Simulation summary

Within r²SCAN, the (001) surface of stannite Ag2CdGeSe4 (I-42m) (remark: may be polar) is found to have a specific surface energy of 0.89 J/m^2.
Within HSE06, Sc2MoO6 (P42/mnm) is found to have a calculated lowest direct bandgap of 3.16 eV, a calculated band gap with SOC of 3.14 eV, a mass density of 4.49 g/cc and an energy relative to competing phases of 98 meV per atom.
Within r2SCAN+U, Sm2V2O7 (Fd-3m) is found to have a mass density of 6.55 g/cc and an energy relative to competing phases of 81 meV per atom.
Within r²SCAN, Bi3LuO6 (R-3) is found to have a G of 33 GPa and a modulus of elasticity of 84 GPa.
Within r²SCAN, FeZnLa2O6 (C2/m) is found to have a bulk modulus B0 of 154 GPa.
Within Meep, on r2SCAN with the gap of HSE06, RhY3O6 (R-3) is found to have a 193 nm extinction ratio as a wire-grid polarizer of 39.4 dB and a pass-axis transmittance of the wire grid at 193 nm of 20 %.
Within r²SCAN, AgIn(SeO4)2 (C2/m) is found to have a cell volume per atom of 14.6 Å3/atom.
Within r2SCAN+rVV10, AgPd3S4 (Pm-3n) is found to have a cell volume per atom of 17.8 Å3/atom.